First-principles data

- interstitial O near the interface of amorphous SiO2 on amorphous InGaZnO4 (model 2), 0.4 Å into the amorphous SiO2 from interface 2, bonded to 2 O at charge +2, bonded to 1 Si + 2 Zn at charge -2: HSE06 hybrid DFT (remark: one site in one model; includes a wider rearrangement of the stack; the defect moves or rebonds away from this site; not converged with the cell's size; this method missed its lab check) effective correlation energy U_eff at charge state -1 0.25 eV
- reaction Cu(hfac)(vtms)* → Cu(CF3C(O)CC(CF3)O)(vtms)* + H* on Al-terminated θ-CuAl2(001) precovered with 1.6 CH3CH(CH2)CH3 per nm², 1.83 nm² cell, hfac: hexafluoroacetylacetonate, vtms: vinyltrimethylsilane, SiC5H12: RPBE//rev-vdW-DF2 (remark: the layer has a lower arrangement that the search missed; the clean surface was searched harder than the layer; the clean surface's value is doubtful; it binds differently on the clean surface) coverage-induced shift of the transition-state energy from its clean-surface value, both relative to the gas phase 0.74 eV